Simulation summary

ordered In0.25Al0.75As (P-43m), Co_In, an ordered alloy
functional: DFT-r2SCAN
cobalt Bader net charge at a total defect charge of +1: 0.44 e
cobalt Bader net charge at a total defect charge of -1: 0.58 e